[r2SCAN] GeSeTe, 2D sheet, in-plane strain: -0.5%, biaxial (remark: without LO-TO splitting): highest optical phonon frequency at Γ = 245 cm-1
[r2SCAN] Rb2CuAuC4 (rubidium copper gold carbide) (#123): formation energy = 0.12 eV atom⁻¹
[HSE06] KNiO6I (#149), uniaxially strained by +1.2% along [0001]: computed band gap = 3.26 eV
[PET-MAD-S 1.6+D3(BJ) (machine-learned potential)] RaSrSTe (#160), constrained to the BaSrSTe lattice: B0 = 48 GPa
[HSE06] BaSiO3 (P212121), +2.4% biaxial strain in the (001) plane: optical absorption threshold at 10 per micron = 7.360 eV, spectral reflectance at 589 nm = 6.186 %, refractive index n (λ = 589 nm) = 1.662, 589 nm extinction coefficient = 0.000, refractive index n (λ = 193 nm) = 1.903, 193 nm extinction coefficient = 0.004 [experiment: unstrained BaSiO3 (P212121): refractive index 1.67]
[PBEsol] Cd3Sn2SeTe4 (#8), constrained to the Pb3Sn2SeTe4 lattice (remark: doubtful: the gap is so narrow that the bands may be inverted): me* = 0.27 m₀
[HSE06] UNi4Zn (F-43m), +2.4% biaxial strain in the (001) plane: density of states within about 0.2 eV of the Fermi energy = 0.630 states/eV per atom
[r2SCAN] Cd3Hg2Te5 (cadmium mercury telluride) (#44): lattice parameter a = 4.648 angstrom, cell length b = 23.20 angstrom, unit-cell edge length c = 6.562 angstrom, density ρ = 6.460 g/cc, mean NN distance = 2.841 angstrom
[PBEsol] Zr6MnSn2 (P-62m), at 6 GPa: density of states within about 0.2 eV of the Fermi energy = 1.047 states/eV per atom
[PBEsol] SrIr2B2 (strontium iridium boride) (#70): density of states within about 0.2 eV of the Fermi energy = 0.174 states/eV per atom
[HSE06] Ba2TiBiSe6 (barium titanium bismuth selenide) (#148): computed band gap = 0.00 eV
[PBEsol] Sr2UMgO6 (strontium uranium magnesium oxide) (#225): lowest optical phonon frequency at Γ (imaginary shown as negative) = -176.2 cm-1